{"compound": "isolated Rh adatom at an Al-alloyed B-type step edge on Rh(111) (Al in alternate edge sites)", "method": "DFT-PBEsol", "remark": "the adatom is metastable, as it's lower once it enters or rearranges the surface; the added element's arrangement is assumed", "nearest-neighbour distance to Rh at the foot of the step [Å]": 2.52, "q_B at the foot of the step [e]": -0.35, "Hirshfeld local magnetic moment magnitude at the bottom of the step [μ_B]": 0.00}